Task: estimate the r²SCAN on HSE06 geometries result for a Pd substitutional (Pd_{Si}) in diamond cubic Si (Fd-3m) (charge +1, spin 1/2, about C3v symmetry, nucleus: Pd with 4 Si at 2.38 to 2.40 Å, part of the defect, 2.4 Å from the atom with the most spin).
Answer: net spin on the atom (in its Voronoi cell) 0.176 electrons

Q: What does DFT-HSE06 give for the vacancy-F pair (Va_{Si}–F_{i}) in 4H-SiC (4H polytype, charge -1, spin 1, on the hexagonal site of Si, about Cs symmetry, nucleus: Si with 4 C at 1.82 to 1.90 Å, 1.82 Å from the atom with the most spin)?
A: The net spin on the atom (in its Voronoi cell) is 0.008 electrons, the net s spin on the atom (in its PAW sphere) is -0.003 electrons, the net p spin on the atom (in its PAW sphere) is -0.005 electrons and the net d spin on the atom (in its PAW sphere) is 0.008 electrons.

Q: What does PBEsol on HSE06 geometries give for a vacancy of N in β-Si3N4 (P63/m) (charge -2, spin 1/2, on the N site with 3 Si at a mean 1.74 Å, about Cs symmetry, nucleus: Si with 4 N at 1.70 to 1.75 Å, 3.23 Å from the atom with the most spin)?
A: The net spin on the atom (in its Voronoi cell) is 0.019 electrons.

Q: What does r²SCAN on HSE06 geometries give for the Mg-F pair (Mg_{Si}–F_{i}) in α-quartz SiO2 (charge -2, spin 1/2, about C1 symmetry, nucleus: Si with 4 O at 1.59 to 1.62 Å, 3.25 Å from the atom with the most spin)?
A: The net spin on the atom (in its Voronoi cell) is -0.001 electrons.

Q: What does DD-PBE0 on HSE06 geometries give for a F dopant on an O site (F_{O}) in polar orthorhombic HfO2 (Pca2_1) (charge 0, spin 1/2, on the O site with 3 Hf at a mean 2.10 Å, about C1 symmetry, nucleus: Hf with 7 O at 2.06 to 2.25 Å, 3.16 Å from the atom with the most spin) (remark: this charge is never the stable one; the electron may be partly the host's own)?
A: The net spin on the atom (in its Voronoi cell) is 0.215 electrons.